Simulation summary

(100)-oriented Si0.5Ge0.5 with a 2×1 surface whose dimer atoms each carry one F, etch step F2(g) → F (on a further Si) + F (on the site's own Si), with the surface's Ge-Si and Si-Ge parted (the first reaction of F2 near the Si-Si back bond of (*Ge)(*Si)SiF2; once the site has reacted with 1 F2), at a site with one Si that starts bonded to F at 1.59, F at 1.59, Si at 2.34 and Ge at 2.38 Å, 1.22 nm² cell
functional: transition-state theory on HSE06-D3(BJ)//r²SCAN+rVV10
remark: r2SCAN+rVV10 missed its lab check on barriers; another bond may react more easily; one random arrangement of the alloy; the saddle may be that of another motion
log10 reaction rate (s⁻¹ per free site, from gas, 1 Torr, 25 °C): 2.2
log10 reaction rate (s⁻¹ per free site, from gas, 1 Torr, 250 °C): 2.7
log10 reaction rate (s⁻¹ per free site, from gas, 1 Torr, 600 °C): 3.2

α-cristobalite SiO2(101) with 4.9 single silanols per nm², reaction O-Zr(C5H5)(NMe2)2* + H2O2 → O-Zr(C5H5)(NMe2)(OOH)* + HNMe2 (co-reactant's ligand exchange; following O-H* + ZrCp(NMe2)3 → O-Zr(C5H5)(NMe2)2* + HNMe2; the grafted Zr is bonded to one O of the surface), 1.63 nm² cell
functional: transition-state theory on HSE06-D3(BJ)//r²SCAN+rVV10
remark: r2SCAN+rVV10 missed its lab check on barriers; a barrierless path may exist; a lower path may exist
log10 reaction rate (s⁻¹ per free site, from the gas, 1 Torr, 100 °C): 4.2
log10 reaction rate (s⁻¹ per free site, from the gas, 1 Torr, 200 °C): 3.5
log10 reaction rate (s⁻¹ per free site, from the gas, 1 Torr, 300 °C): 3.0
log10 reaction rate (s⁻¹ per free site, from the gas, 1 Torr, 400 °C): 2.6

dimerized Ge(100)-(2×1) with one terminal Ge-Br bond per dimer atom, etch step (*Ge)2(*GeBr)GeBr + MeOH(g) → (*Ge)2(*GeBr)Ge(OCH3) + HBr(g) (MeOH replacing Br), 1.28 nm² cell
functional: transition-state theory on HSE06-D3(BJ)//r²SCAN+rVV10 with a ωB97M-V cluster correction
remark: r2SCAN+rVV10 missed its lab check on barriers; the saddle may be that of another motion
log10 reaction rate (s⁻¹ per free site, from gas, 1 Torr, 25 °C): -13.5
log10 reaction rate (s⁻¹ per free site, from gas, 1 Torr, 250 °C): -7.4
log10 reaction rate (s⁻¹ per free site, from gas, 1 Torr, 600 °C): -3.9
log10 of the rate constant in s⁻¹ for reaction from the adsorbed state at 25 °C: -7.0
log10 of the rate constant in s⁻¹ for reaction from the adsorbed state at 250 °C: 0.2